Simulation summary

r2SCAN meta-GGA run on Al5As2Bi3 (R3m, #160) (remark: without LO-TO splitting) finished: ω_max(Γ) = 353 cm-1
r2SCAN meta-GGA run on IrHf3Zr2 (R-3m, #166) finished: formation energy from the elements = -0.4 eV/atom
DFT (PBEsol) run on KScTe2 (P-3m1) finished: min. optical phonon freq. at Γ (imag. as negative) = 88.80 cm-1
DFT-LDA run on WVSe2Te2 (P3m1, #156) finished: computed electronic band gap = 0.0 eV
PET-MAD-S 1.6 (machine-learned potential) run on In5GaSb6 (P-4m2) finished: modulus of rigidity (Hill average) = 22.79 GPa, Young's modulus E in the Hill approximation = 58.30 GPa, single-crystal elastic constant C11 = 78.84 GPa, single-crystal elastic constant C12 = 18.38 GPa, single-crystal elastic constant C13 = 34.37 GPa, single-crystal elastic constant C33 = 63.61 GPa
PET-OMat-S+D3(BJ) (machine-learned potential) run on PbCdSeTe (P3m1, #156) finished: min. optical phonon freq. at Γ (imag. as negative) = 14.86 cm-1
r2SCAN meta-GGA run on YNbN2 (P63/mmc), +3% biaxial strain in the (0001) plane finished: (0001) out-of-plane strain = -1.352 %
r2SCAN meta-GGA run on Hf4AuGaN2 (P-6m2) finished: lattice parameter along the a axis = 3.231 Å, length of lattice vector c = 13.82 Å, crystal density = 13.40 g/cm³, mean NN distance = 2.404 Å
DFT-LDA run on Ag2SrTe2 (P-3m1, #164) finished: electron effective mass = 0.08 m0
DFT-LDA run on InTlCaBr4 (Cm, #8) (remark: doubtful: it relaxed to a cell whose proportions differ from the given one's by over 8%) finished: atomic volume = 29 Å³/atom
PET-OMat-S (machine-learned potential) run on ordered In0.8Ga0.2P0.2As0.8 (R3m, #160), +3% biaxial strain in the (0001) plane finished: strain energy per atom = 16.37 meV atom⁻¹, mean in-plane stress σ_∥ (positive = tensile) = 2.996 GPa
MGGAC run on TiZrGeS6 (P3m1, #156) finished: directionally averaged hole effective mass (harmonic mean) = 0.337 m0
r2SCAN meta-GGA run on Mg2CdZnSe4 (Cm), -0.8% biaxial strain in the (001) plane finished: maximum first-shell bond length around zinc = 2.504 Å, (001) out-of-plane strain = 0.868 %
SCAN+rVV10 run on HSF (P2_12_12_1, #19) (remark: doubtful: it relaxed to a cell whose proportions differ from the given one's by over 8%) finished: computed electronic band gap = 2.5 eV
PET-OMat-S (machine-learned potential) run on Al4N3As (Pmm2) finished: formation energy from the elements = -1.0 eV/atom
BLYP run on Ni2CuIn (P4/mmm) finished: formation energy from the elements = 0.0 eV/atom